Calculated properties

An ordered monolayer of the alcohol C18H38O (R-OH → RO* + ½ H2, R = octadecyl) on unmodified tungsten (110) (4.72 × 10¹⁴ molecules/cm², 1 per cell) was studied in rev-vdW-DF2 (remark: this kind of calculation missed its lab check; such tilts were far too large), where its tail-group tilt (from surface normal) equals 34 deg.